Simulation summary

Compound, Symmetry, Case, Method, Remark, Result
Ag2CdS4Si, I-42m, -, PET-OMat-S (machine-learned potential), -, modulus of rigidity (Hill average) 17.53 GPa; E_Hill 47.71 GPa; single-crystal elastic constant C11 72.05 GPa; single-crystal elastic constant C12 49.10 GPa; single-crystal elastic constant C13 49.15 GPa; single-crystal elastic constant C33 74.70 GPa
Cd2S3Se3Zn4, P3m1, "+1% biaxial strain parallel to (10-10), zero out-of-plane strain", Stillinger-Weber (force field), without LO-TO splitting, maximum zone-center phonon frequency (no LO-TO splitting) 425 cm^-1
stannite-type Cu2GeSe4Zn, -, -, DFT-HSE06, -, ΔH_f -0.49 eV per atom
MgMn2O3, C2/m, -, DD-r²SCANH, -, total magnetic moment per atom 0.00 μB per atom
LaCrSi2, Cmcm, -, DFT-r2SCAN, not the ground state, total magnetic moment per atom 0.73 μB per atom
CuNi2Si, I4/mcm, keeping the PtNi2Si lattice, PBEsol+DMFT, -, max. long-lived d moment (PM state) 0.068 Bohr magnetons; maximum equal-time d-shell moment 0.987 Bohr magnetons; m*/m_band 1.304
Cu2AuZn3, P4/mmm, -, optB88-vdW, -, ΔH_f -0.20 eV per atom
ordered ZnGeP1.5Sb0.5, C2, -, DFT-HSE06, -, ΔH_f -0.18 eV per atom
Au2BeS4Si, I-4, -, DFT-r2SCAN, doubtful, reciprocal of the direction-averaged inverse hole effective mass 0.942 mₑ
TaPd6Zn, P4/mmm, -, DFT-PBEsol, -, calculated electronic band gap 0.00 eV
In4Ni2Y, I4/mmm, -, SevenNet-l3i5 (machine-learned potential), -, volume per atom 20.0 Å^3/atom
As2CuGa3Se2, P-4m2, 1.5 GPa, SCAN0, -, calculated E_g^dir 1.979 eV
I2SSr2, P-3m1, -, DFT (LDA), -, B_0 22 GPa
Rb5ClI4, Immm, -, DFT-PBEsol, -, B_0 12 GPa
BaMg2N2, P-3m1, 6 GPa, PET-OMat-S+D3(BJ) (machine-learned potential), -, volume per atom 14.8 Å^3/atom
O4SnSr2, P21/m, keeping the Sr2GeO4 lattice, DFT-r2SCAN, -, lowest Γ-point phonon frequency excluding acoustic modes (imaginary reported as negative) -114.6 cm^-1; direction-averaged optical dielectric constant 3.385; long-wavelength index of refraction (isotropic average) 1.840